{"compound": "B4 ZnO", "system": "vacancy on the Zn sublattice, -2 charge state, 1 × 10²⁰ defects per cm³, excluding scattering by free carriers, isotropic average", "method": "PBEsol (partly with r2SCAN force constants) + T-matrix and Boltzmann transport", "remark": "the same calculation in r2SCAN missed its lab check on dopants that give free carriers; the defect's scattering is probably a little low; a lower structure may have been missed; this charge state may not be the stable one; rough, as an atom is too loosely held to be harmonic", "kL (T = 200 K) [W/mK]": 28.5, "kL (T = 400 K) [W/mK]": 17.2, "kL (T = 600 K) [W/mK]": 12.2}